{"compound": "FeSi-type ruthenium monosilicide", "space_group": "#198", "system": "ε_biax = -0.75% in the (111) plane", "method": "MACE-MPA-0 (machine-learned potential)", "mean atomic volume [Å^3/atom]": 13.0}
{"compound": "monoclinic C4H12Br4CuN2", "space_group": "#15", "system": "P = 6 GPa", "method": "HISS", "largest atomic spin magnetic moment [μB]": 0.576}
{"compound": "monoclinic InAlCl6", "space_group": "#5", "system": "+0.5% [100] uniaxial strain", "method": "HSE06+D3", "calculated minimum direct band gap [eV]": 5.407, "50th-percentile optical transition energy [eV]": 11.01, "strain energy [meV/atom]": 0.058, "uniaxial stress σ (positive in tension) [GPa]": 0.226}
{"compound": "tetragonal Sn4Ta4TeSe3", "space_group": "#107", "system": "ε_biax = -1% in the (001) plane", "method": "TASK", "average DOS within approximately ±0.4 eV of the Fermi level [states/eV per atom]": 0.369}